First-principles data

Calculations on an O vacancy with added 2 H near the interface of amorphous La2O3 on amorphous SiO2 (1.8 Å into the amorphous La2O3 from interface 1) with DFT-HSE06 (remark: one site in one model; the defect moves or rebonds away from this site; a lower structure may be missing; the passivant doesn't stay bonded at the defect; an unsure charge correction; its depth differs with its charge; includes a wider rearrangement of the stack; not checked against measurements) yield an E_b (positive = bound) vs. 2 isolated interstitial H atoms 5.5 Å into a-La2O3, E_F at midgap of a-La2O3 of -0.59 eV.